r²SCAN+rVV10 run on α-cristobalite SiO₂(101) with a trimethylsiloxy grafting density of 2.4 nm⁻² and 2.4 OH groups per nm², band of the symmetric C-H stretch of CH3 bonded to Si (5 modes per cell) at the reacting site after the step O-H* + SiMe3(NMe2) → O-SiMe3* + HNMe2, 1.6 nm² supercell (remark: not checked against measurements; one of several forms of this termination; the product may have lower forms) finished: IR intensity per cell from the dynamic dipole normal to the surface = 7.1 km/mol
B3LYP-D4/C-PCM run on the second transition state in the aqueous cleavage of the Hf-O bond of Hf(OSiH3)2(OH)-OSiH3 (a cluster model of a silicate of Hf) by HCl, 3 further explicit waters, etchant at 1 mol/L, its parts already together, a path on which the metal first binds the new group; at this point: 2 H transfers finished: Hf-O bond distance (bond to the leaving group) = 2.198 Å, magnitude of the imaginary vibrational frequency = 572 cm⁻¹
transition-state theory on rev-vdW-DF2 with r²SCAN+rVV10's prefactor run on a single Pt adatom on bare TiC(100) (remark: the same calculation in r2SCAN+rVV10 missed its lab check on barriers) finished: k_hop per path along the easiest direction (T = 25 °C) = 84000 s⁻¹, k_hop per path along the easiest direction (T = 100 °C) = 1.9e+06 s⁻¹, k_hop per path along the easiest direction (T = 250 °C) = 6.5e+07 s⁻¹, k_hop per path along the easiest direction (T = 400 °C) = 4.6e+08 s⁻¹
HSE06 on r²SCAN geometries run on amorphous In-Ga oxide (In:Ga = 1:1), O atom (bonded to 2 In and 2 Ga; to 1 In and 2 Ga without the defect; 3.00 Å from the defect) at an O vacancy with one H 2.1 Å away (charge -1; as H on metal; the missing O was bonded to 2 In and 1 Ga; the metals nearest to the vacant site are Ga at 1.6 Å, In at 2.0 Å, In at 2.2 Å, In at 3.7 Å and Ga at 3.7 Å) (remark: such values missed their lab check; a learned potential made the glass; it may ionize in a larger cell; metals trap two of the electrons, and in HSE06 such forms are almost never as stable as charge +1) finished: C_Q(¹⁷O) = 3.65 MHz
DFT-r2SCAN run on cubic yttrium(III) oxide, v_O-Si_Y complex, charge +1, C1 symmetry, local vibrational mode: the 2nd highest of 3 finished: mode kinetic energy fraction on O at 1.73 Å from the defect Si atom (higher value of 2 such neighbors) = 0.32, fraction of the mode's kinetic energy on an O atom 1.73 Å from the defect's Si (smaller fraction of 2 such atoms) = 0.27, proportion of the vibrational mode's kinetic energy localised on the silicon of the defect = 0.20, vibration angle of the defect's Si atom from a ⟨100⟩ direction = 4 degrees
transition-state theory with Eckart tunneling on PBE0-D3(BJ)//ωB97X-D3(BJ) run on gas-phase ligand exchange between SiF₂(CH₂CH₃)₂ and Zn(C₂H₅)₂ to form SiF(CH₂CH₃)₃ and Zn(C₂H₅)F (remark: not checked against measurements) finished: log10(k∞/cm³ molecule⁻¹ s⁻¹) at 100 °C = -32.1, log10(k∞/cm³ molecule⁻¹ s⁻¹) at 200 °C = -28.9, log10(k∞/cm³ molecule⁻¹ s⁻¹) at 300 °C = -26.7, log10(k∞/cm³ molecule⁻¹ s⁻¹) at 400 °C = -25.1
r²SCAN on HSE06 geometries run on HZO (Pc), v_O-Ta_Hf complex, polar orthorhombic phase, Hf and Zr in alternate (001) planes, charge -2, spin 1/2, on the O site with 1 Hf and 2 Zr at a mean 2.11 Å, about C1 symmetry, nucleus: Hf with 7 O at 2.05 to 2.27 Å, 3.45 Å from the atom with the most spin finished: net unpaired spin inside the atomic Voronoi polyhedron = 0.001 electrons
DFT-r2SCAN run on non-crystalline In–Ga–Zn oxide with [In]:[Ga]:[Zn] = 1:4:1, Ga atom (bonded to 4 O; 4.00 Å from the defect) at interstitial H (charge -1; as H on metal; nearest metals In at 1.9 Å, In at 2.1 Å, Ga at 2.8 Å, In at 3.0 Å and Ga at 3.0 Å) (remark: such values missed their lab check; a learned potential made the glass; usually not the lowest form at this charge) finished: ⁷¹Ga quadrupolar coupling constant C_Q = 14.6 MHz, quadrupolar asymmetry parameter ηQ = 0.39